DFT results

crystal  space group  case  method  remark  result
NiSi  Pnma, orthorhombic  silicon atoms randomly occupying nickel lattice sites, defect-to-lattice-site ratio 12.0:100, corresponding to 24% of the nickel positions  DFT-PBEsol  many defects may have changed form on relaxing; a cell changed shape, which a film might not allow  root-mean-square displacement of atoms from their ideal lattice positions 0.40 angstrom; largest principal strain against the perfect crystal at equal volume (in any cell, uncertain by up to 2 points) 11.8 %
Rh  Fm-3m, cubic  O atoms dispersed at random in the lattice interstices, c = 5.8/100 per lattice site  DFT-PBEsol  -  root-mean-square displacement of atoms from their ideal lattice positions 0.14 angstrom; largest principal strain against the perfect crystal at equal volume (in any cell, uncertain by up to 2 points) 0.2 %; average CN (interstitial–Rh) 4
Ru  P63/mmc, hexagonal  aluminum atoms randomly occupying ruthenium lattice sites, c = 12.0/100 per lattice site  DFT-PBEsol  -  root-mean-square displacement of atoms from their ideal lattice positions 0.04 angstrom; largest principal strain against the perfect crystal at equal volume (in any cell, uncertain by up to 2 points) 0.7 %
HfN  Fm-3m  randomly placed Mo atoms on Hf sites, 2.9 per 100 lattice sites, or 6% of the Hf sites  DFT-PBEsol  -  root-mean-square displacement of atoms from their ideal lattice positions 0.04 angstrom; largest principal strain against the perfect crystal at equal volume (in any cell, uncertain by up to 2 points) 0.2 %
HfAl  Cmcm  randomly placed Al atoms on Hf sites, 6.2 per 100 lattice sites, or 12% of the Hf sites  DFT-PBEsol  -  root-mean-square displacement of atoms from their ideal lattice positions 0.13 angstrom; largest principal strain against the perfect crystal at equal volume (in any cell, uncertain by up to 2 points) 2.3 %
RuAl  Pm-3m, cubic  C atoms dispersed at random in the lattice interstices, c = 2.8/100 per lattice site  DFT-PBEsol  -  root-mean-square displacement of atoms from their ideal lattice positions 0.12 angstrom; largest principal strain against the perfect crystal at equal volume (in any cell, uncertain by up to 2 points) 1.0 %; average CN (interstitial–Al) 2; average CN (interstitial–Ru) 4
Mo  Im-3m  randomly placed interstitial B atoms, 6.0 per 100 lattice sites  DFT-PBEsol  -  root-mean-square displacement of atoms from their ideal lattice positions 0.17 angstrom; largest principal strain against the perfect crystal at equal volume (in any cell, uncertain by up to 2 points) 0.5 %; average CN (interstitial–Mo) 6
TaC  Fm-3m  randomly placed Ti atoms on Ta sites, 2.9 per 100 lattice sites, or 6% of the Ta sites  DFT-PBEsol  -  root-mean-square displacement of atoms from their ideal lattice positions 0.01 angstrom; largest principal strain against the perfect crystal at equal volume (in any cell, uncertain by up to 2 points) 0.2 %